First-principles data

- 33R-silicon carbide, -1.5% uniaxial strain along [11-20]: r²SCAN me* 0.46 mₑ [experimental value: unstrained SiC (α, wurtzite, P63mc): electron mass 0.6 m_e]
- Ge2BiSb3Te8 (Pm, no. 6), +2.25% shear strain between [100] and [010]: r²SCAN energy relative to the unstrained structure 0.712 meV per atom, shear stress 0.394 GPa
- MgSnN2 (magnesium tin nitride) (P3m1, no. 156): DFT-LDA (remark: doubtful) C44 55.58 GPa, νH 0.278, longitudinal sound speed in the polycrystalline material 6.424 km s⁻¹, speed of sound (shear waves, polycrystal) 3.560 km s⁻¹, ΘD (elastic) 493.7 K
- NbSiC2 (P6_3mc, no. 186): AM05 density of states within about 0.2 eV of the Fermi energy 0.409 states/eV per atom
- BeO (beryllium oxide) (F-43m, no. 216): SevenNet-0+D3(BJ) (machine-learned potential) bulk modulus K 232 GPa [experimental value: BeO (bromellite, wurtzite, P63mc): bulk modulus 212 GPa (assuming K' = 4)]
- MnVRbO6 (Imma, no. 74): DFT-LDA mean atomic volume 12.4 Å³/atom
- SnWS4 (I-4, no. 82): GGA-PBE (remark: doubtful) me* 0.72 mₑ
- ordered Hg0.5Zn0.5Te (R3m, no. 160), on the lattice of CdZnTe2: r²SCAN mean nearest-neighbor separation 2.713 angstrom, average nearest-neighbor distance at the 4-coordinate Hg site 2.807 angstrom